DFT results

Calculations on Ru(0001) under a methylated silica monolayer that faces it with 4 metal-bound oxygens per Si8O12 cell (representing a low-k dielectric) with RPBE+D4 (remark: not checked against measurements; an idealized interface; its dispersion energy is unsure) yield an energy gained as the hydroxylated monolayer bonds to the metal and releases H2 (positive if favorable) of 0.620 J/m².